DFT (r2SCAN) gives MoTe2O7 (space group P21/c, no. 14) a formation energy of -1.5 eV/atom.

DFT (r2SCAN) gives RhCdSn (space group Fddd, no. 70) a net magnetic moment of 0.0 μB/atom.

DFT (r2SCAN) predicts that IrPt2Al2 (space group I4/mmm, no. 139) has a bulk modulus of 226 GPa.

hybrid DFT (HSE06) gives KLiO (space group P4/nmm) a calculated least direct gap of 4.85 eV.